First-principles data

r²SCAN+rVV10 predicts that the reaction Mo(NMe2)4 → Mo(NMe2)3* + NMe2* (Mo(NMe2)4 = tetrakis(dimethylamido)molybdenum) on amorphous HfO2 surface bearing 6.7 OH groups per nm² (1.19 nm² cell) (remark: this method missed its lab check on barriers; a lower path may exist; a spin crossing wasn't calculated; a structure isn't fully relaxed; crowded by its periodic images; one patch of a glass that a learned potential made; other bonds change too; the path was followed in a higher electronic state) has an energy barrier with respect to the adsorbed state of 1.42 eV and a saddle-point energy relative to the isolated reactants of -0.09 eV.
optB88-vdW//r²SCAN+rVV10 predicts that the reaction MoCl5 → MoCl5* (between the inhibitors) at a full inhibitor layer of ethanol (bound by EtOH → C2H5O* + ½ H2; 5.4 per nm²) on bare Co(0001) surface (1.47 nm² cell) (remark: not checked against measurements; its electronic state is in doubt; the adsorbed precursor is ionized, so this holds only at about one per cell; the inhibitors move aside, over an unknown barrier; the top may be a constrained point on the way into the layer) has an energy barrier with respect to the adsorbed state of 0.49 eV.
optB88-vdW//r²SCAN+rVV10 gives the reaction C6H15O3Si* + H2O → Si(nPr)(OMe)3 + OH* at a full inhibitor layer of trimethoxy(propyl)silane (bound by Si(nPr)(OMe)3 → SiC6H15O3* + ½ H2; 1.8 per nm²) on bare Pt(111) surface (1.67 nm² cell) (remark: r2SCAN+rVV10 missed its lab check on layers' densities and losses) an energy barrier with respect to the adsorbed state of 1.68 eV, a saddle-point energy relative to the isolated reactants of 1.16 eV, a ΔEr for forming the adsorbed products from the non-interacting reactants of 0.20 eV, an overall reaction energy, separated reactants to separated products of 1.62 eV and a product desorption energy of 1.42 eV.
rev-vdW-DF2//r²SCAN+rVV10 predicts that the reaction Si-H* + SiCl4 → Si-Cl* + SiHCl3 on (2×1)-reconstructed Si0.5Ge0.5(100) with each dimer atom capped by one H (1.22 nm² cell) (remark: r2SCAN+rVV10 missed its lab check on barriers; one random arrangement of the alloy) has an energy barrier with respect to the adsorbed state of 1.46 eV and a saddle-point energy relative to the isolated reactants of 1.16 eV.
HSE06-D3(BJ)//r²SCAN+rVV10 gives the reaction Ru(tmm)(CO)3 → Ru(tmm)(CO)2* + CO (Ru(tmm)(CO)3 = tricarbonyl(trimethylenemethane)ruthenium) on Si(100)-(2×1), with one NH2 and one H on each dimer, and every NH2 on the same side of the row (1.18 nm² cell) (remark: r2SCAN+rVV10 missed its lab check on barriers) an energy barrier with respect to the adsorbed state of 1.78 eV and a saddle-point energy relative to the isolated reactants of 1.20 eV.
rev-vdW-DF2//r²SCAN+rVV10 gives the reaction C5H14NSi* → CH2* + C4H12NSi* at a full inhibitor layer of (dimethylamino)trimethylsilane (bound by SiMe3(NMe2) → SiC5H14N* + ½ H2; 2.2 per nm²) on bare Ru(10-10) surface (0.92 nm² cell) (remark: r2SCAN+rVV10 missed its lab check on layers' densities and losses; its electronic state is in doubt; r2SCAN+rVV10's magnetism here may be an artefact) a reaction barrier of 0.23 eV.
rev-vdW-DF2//r²SCAN+rVV10 gives the reaction Ru(EtCp)2 → C14H17Ru* + H* (by C-H scission, on the surface's metal atoms; Ru(EtCp)2 = bis(ethylcyclopentadienyl)ruthenium) at a full inhibitor layer of (dimethylamino)dimethyl(octyl)silane (bound by SiMe2(nOct)(NMe2) → SiC12H28N* + ½ H2; 1.1 per nm²) on clean (100)-oriented TiN surface (1.78 nm² cell) (remark: not checked against measurements; its electronic state is in doubt) an energy barrier with respect to the adsorbed state of 1.86 eV.
rev-vdW-DF2//r²SCAN+rVV10 predicts that the reaction RuCp2 → Ru(C5H5)* + C5H5* (opening one of the surface's Si-O bonds; RuCp2 = bis(cyclopentadienyl)ruthenium) on (101) face of α-cristobalite (SiO2) bearing 4.9 chlorine atoms per square nanometer (1.63 nm² cell) (remark: r2SCAN+rVV10 missed its lab check on barriers; other bonds change too) has an energy barrier with respect to the adsorbed state of 5.83 eV and a saddle-point energy relative to the isolated reactants of 5.41 eV.